CdGaInSe₂Te₂ (space group #5) (under 4 GPa pressure) was studied in r2SCAN meta-GGA, where its maximum distance from Ga to its first-shell neighbors equals 2.585 angstrom and its relative volume variation equals -9.675 %. Ga₄MgO₇ (space group #15) (under 1.5 GPa pressure) was studied in r2SCAN meta-GGA, where its maximum distance from Ga to its first-shell neighbors equals 1.879 angstrom and its relative volume variation equals -1.156 %. Within r2SCAN meta-GGA, Ca₂Ga₄Sr (space group #71) (biaxially strained by +1.2% in the (001) plane) (remark: doubtful: two programs disagree under PBEsol) is found to have a maximum distance from Ga to its first-shell neighbors of 2.530 angstrom. In3GaSeS3 (space group Pm) (-2% biaxial strain in the (001) plane) was studied in HSE06 hybrid DFT, where its maximum distance from Ga to its first-shell neighbors equals 2.679 angstrom and its ε_zz (z normal to the (001) plane) equals 0.556 %. ZrCu2Ni2Ga (space group Imm2) was studied in r2SCAN meta-GGA, where its maximum distance from Ga to its first-shell neighbors equals 2.992 angstrom. Ga₂S₂Se (space group #9) (biaxially strained by -1% in the (001) plane) was studied in HSE06 hybrid DFT, where its maximum distance from Ga to its first-shell neighbors equals 2.450 angstrom and its ε_zz (z normal to the (001) plane) equals 0.371 %. Within r2SCAN meta-GGA, orthorhombic LaGaO3 (space group Pnma) (+0.75% biaxial strain in the (001) plane) is found to have a maximum distance from Ga to its first-shell neighbors of 1.996 angstrom and an ε_zz (z normal to the (001) plane) of -0.584 %. Within r2SCAN meta-GGA, AsGa₃InNP₂ (space group #25) (biaxially strained by -3% in the (001) plane) is found to have a maximum distance from Ga to its first-shell neighbors of 2.395 angstrom and an ε_zz (z normal to the (001) plane) of 2.933 %.